Cs3CuBr5 (space group I422) / r²SCAN+U+rVV10 / magnetic moment per atom 0.11 μB/atom
KLiFeCl5 (space group C2/c) / r²SCAN+U+rVV10 / magnetic moment per atom 0.00 μB/atom